[LDA] TiMoS4 (Cm) (remark: doubtful: it includes the strain energy of another functional's geometry): E_form = -1.15 eV per atom